an O vacancy with added SH near the interface of amorphous Al2O3 on amorphous InGaZnO4, 0.2 Å into the amorphous InGaZnO4 from interface 1 | HSE06 (remark: one site in one model; a metastable level; the passivant doesn't stay bonded at the defect; this method missed its lab check) | transition level above valence band of amorphous InGaZnO4 (+2/+1): 1.36 eV
Hf substituting for Zn, with H added, near the a-HfO2/a-InGaZn4O7 interface, 2.1 Å into the amorphous InGaZn4O7 from interface 1 | HSE06 (remark: one site in one model; not checked against measurements) | binding energy (positive if bound) relative to interstitial H 5.8 Å into the amorphous InGaZn4O7 (Fermi level at the VBM of amorphous InGaZn4O7): 0.58 eV | binding energy (positive if bound) relative to interstitial H 5.8 Å into the amorphous InGaZn4O7 (Fermi level at the CBM of amorphous InGaZn4O7): 0.58 eV
Si-Cl hydrolysis of Si(SiH3)3-Cl by H2O (halogen-etched Si cluster model, aqueous), 3 further explicit waters, in pure water, associative path | ωB97M-V/SMD//B3LYP-D4 (remark: this method missed its lab check) | Gibbs energy barrier at 25 °C (largest rise from the reactants or any minimum reached first): 24.9 kJ/mol | log10 of the Eyring rate per bond in s⁻¹ (25 °C, in pure water): 8.4
polar orthorhombic HfO2 (space group 29) with cation-site Al at 6.25% and compensating O vacancies on 1.56% of the O sublattice, (111) film at -1% biaxial strain, one quasi-random Hf30Al2O63 cell, uniform polarization reversal with oxygen crossing the cation planes, through Pbcm | r2SCAN+rVV10 (remark: not checked against measurements) | switching barrier: 147.2 meV per formula unit | energy of the reversed state relative to the start, with the dopants left in place: 10.7 meV per formula unit | spontaneous polarization (half the charge switched along c): 71.6 μC/cm² | spontaneous polarization (normal to the film): 42.3 μC/cm²
strontium-doped HfO2, antipolar orthorhombic phase (Pbca), 3.12% of cation sites doped, 1.56% of oxygen sites vacant as compensation, clamped to the polar phase's (111) plane at -1% biaxial strain, in its own lowest orientation, one quasi-random Hf31SrO63 cell | HSE06 on r2SCAN+rVV10 geometries (remark: not checked against measurements) | theoretical band gap (counting any defect levels): 5.78 eV
dissociation of adsorbed AlF2I into adsorbed AlFI and F on the Al/Ir-terminated IrAl(110) surface | harmonic transition-state theory on optB88-vdW//rev-vdW-DF2 (remark: the same calculation in rev-vdW-DF2 missed its lab check on barriers; a pose with a barely broken bond is lower) | log10 of the forward rate constant in s⁻¹ (200 °C): 2.0 | log10 of the forward rate constant in s⁻¹ (300 °C): 3.8 | log10 of the forward rate constant in s⁻¹ (400 °C): 5.2
Hf0.5Zr0.5O2 in the tetragonal P42/nmc phase with 9.38% anion-site N substitution and compensating vacancies on 4.69% of the O sites, stress-free, one quasi-random Hf16Zr16O55N6 cell | r2SCAN+rVV10 | effective coordination number of O: 3.5 | mean bond length of O: 2.154 Å
gaseous MoCl5(SH), name: pentachloro(sulfanyl)molybdenum | ωB97M-V//ωB97X-D3(BJ) | S 3p share of the orbital emptied by vertical ionization: 64 % | Cl 3p share of the orbital emptied by vertical ionization: 28 % | Mo 4d share of the orbital emptied by vertical ionization: 7 % | root-mean-square radius of the orbital emptied by vertical ionization: 2.0 Å
Cu2O(100) with 5.6 bridging OH per nm² (a model of copper's native oxide), H2 adsorbed on a full inhibitor layer of 3-hexyne (bound by hexyne + H* → C6H11*; 2.8 per nm²), 1.43 nm² cell | transition-state theory on r2SCAN+rVV10 (remark: this method missed its lab check on layers' densities and losses) | log10 of the rate constant of molecular desorption in s⁻¹ (450 °C): 13.1
Zn-Hf co-doped wurtzite GaN with 12.5% Zn and 12.5% Hf on the cation sites, stress-free, one quasi-random Ga36Zn6Hf6N48 cell | HSE06 (remark: not checked against measurements) | longitudinal sound speed along c at open circuit: 6.74 km/s
180° domain wall of (100) orientation in HfO2 in its polar orthorhombic Pca2_1 structure, with the tetragonal pattern kept and the polar layers in register | PBEsol (remark: not checked against measurements) | wall energy: 239.3 mJ/m² | barrier for the whole wall to move one step (with oxygen staying in its cation tetrahedron): 117.4 mJ/m² | change in polarization across the wall (with oxygen staying in its cation tetrahedron): 108.7 μC/cm²
4H-SiC, iodine at the carbon position (I_{C}), on the 2b site with 4 Si neighbours at a mean 1.88 Å | r²SCAN (remark: the spin is unsure) | unpaired electrons (charge +3): 0.0 | unpaired electrons (charge +2): 1
reaction Ta((CH3)3CN)(N(CH3)2)3(g) + 3 AlH3(N(CH3)3)(g) → Al3Ta(s) + (CH3)3CNH2(g) + 3 N(CH3)3(g) + 3 CH3NCH2(g) + 5 H2(g) | CCSD(T) with measured sublimation enthalpies and rev-vdW-DF2's formation energy of the solid | reaction enthalpy at 298 K: 3.03 eV
amorphous oxide with a metal composition of In:Ga:Zn = 1:3:2, In atom (neighbours O at 2.10, 2.14, 2.14, 2.23, 2.24 and 2.45 Å; nearest metal Ga at 3.09 Å; 2.8 Å from the defect) at interstitial H (charge 0; as H on metal; nearest metals Zn at 1.7 Å, Zn at 1.9 Å, Zn at 2.7 Å, In at 2.8 Å and Zn at 2.8 Å) | LAK on r2SCAN geometries (remark: a learned potential made the glass; the isotropic part lacks core polarization; this form is never the stable one in HSE06) | isotropic ¹¹⁵In hyperfine coupling: -23.8 MHz | principal ¹¹⁵In hyperfine value (smallest in size): -23.1 MHz | principal ¹¹⁵In hyperfine value (middle in size): -23.9 MHz | principal ¹¹⁵In hyperfine value (largest in size): -24.4 MHz
5-atom W cluster on bare Ti-terminated TiN(111), unreacted with the surface | r2SCAN+rVV10 (remark: this method missed its lab check; the program warned about an electronic state; the slab's magnetism may be an artefact) | energy of the heaped or upright form less the flat-lying form: 1.10 eV
isolated neutral Na–Sr diatomic system, lowest electronic state found, classical scattering by the repulsive part of the potential, by centre-of-mass energy | scalar-relativistic LDA (remark: not checked against measurements) | momentum-transfer cross section (at 100 eV): 3.44 Å² | momentum-transfer cross section (at 300 eV): 1.89 Å² | momentum-transfer cross section (at 1000 eV): 0.930 Å² | momentum-transfer cross section (at 3000 eV): 0.421 Å²
Os4LaB4 (P42/n), r2SCAN structure | r2SCAN+SOC + Boltzmann transport with a constant mean free path (remark: the same calculation in r2SCAN missed its lab check) | ordinary weak-field Hall coefficient at 295 K (negative if electron-like) (field along a): 3.74 ×10⁻¹⁰ m³/C | ordinary weak-field Hall coefficient at 295 K (negative if electron-like) (field along c): -0.635 ×10⁻¹⁰ m³/C | ordinary weak-field Hall coefficient at 295 K (negative if electron-like) (averaged over directions): 2.29 ×10⁻¹⁰ m³/C
one Na atom on freestanding single-layer graphene hosting a DV(555-777) defect | rev-vdW-DF2 on r2SCAN+rVV10 geometries (remark: not checked against measurements) | barrier to pass through the sheet from where it lands: 9.07 eV
reaction Ta((CH3)3CN)(N(CH3)2)2(NH3)* → Ta((CH3)3CN)(N(CH3)2)(NH3)* + N(CH3)2* on N-terminated ε-TaN(10-11) | RPBE//rev-vdW-DF2 (remark: this method puts whole depositions too far uphill) | reaction energy (each species adsorbed separately): -0.93 eV
Ti(C6H6)2 adsorbed on the Si-terminated C54 TiSi2(111) surface | rev-vdW-DF2 (remark: this method missed its lab check) | adsorption energy (negative if bound): -1.06 eV | formation energy (against Ti(s), CH4(g) and H2(g)): 11.55 eV
hcp Co (P63/mmc), interstitial B, in the lowest form on its migration path | PBEsol | local moment on the solute: 0.0 μB | change in the total moment from the defect: -2.3 μB
In2RhLa (Cmcm), r2SCAN structure, axes a < c < b | r2SCAN+SOC | ballistic conductance per area (across the (111) plane): 0.363 ×10¹⁵ S/m²
Ge-doped monoclinic Hf0.5Zr0.5O2 (P21/c) with 6.25% of cation sites substituted, clamped to the polar phase's (111) plane at +1% biaxial strain, in its own lowest orientation, one quasi-random Hf15Zr15Ge2O64 cell | r2SCAN+rVV10 (remark: not checked against measurements; the monoclinic phase is strongly distorted) | shortest edge of the pseudocubic cell: 5.066 Å | middle edge of the pseudocubic cell: 5.165 Å | longest edge of the pseudocubic cell: 5.408 Å
substrate-free Hf0.5Zr0.5O2 film with a thickness of 8 cation layers, cut parallel to the (101) plane of the polar Pca21 crystal, polar axis c, Hf and Zr in alternate planes, with 4 H2O taken up on each face per 37 Å² cell | r2SCAN on r2SCAN+rVV10 geometries (remark: not checked against measurements; includes the effect of the field from its faces' net charge; it may have no barrier to the lower form; only metastable) | excess energy per surface area (mean of both faces, relative to the crystal and free H2O at 0 K): -0.350 J/m² | energy relative to the bulk monoclinic (P21/c) phase and free H2O at 0 K: -45.8 meV per cation